DFT results

CaNiPu<sub>2</sub>N<sub>4</sub> in Cmcm by DFT (r2SCAN) -> magnetic moment 0.75 μ_B/atom